compound; system; theory; remark; overall mean magnitude of the ¹¹⁵In NMR quadrupolar coupling C_Q [MHz]; mean abs(C_Q) of ¹¹⁵In (4 sites, In–O CN = 4) [MHz]; mean abs(C_Q) of ¹¹⁵In (19 sites, In–O CN = 5) [MHz]
low-density a-InGaZnO4 (ρ = 4.75 g/cm³); 24 In atoms, defect-free, quenched sample 4; HSE06 on r²SCAN geometries; "such values missed their lab check, which had only other elements; a learned potential made the glass"; 245; 274; 243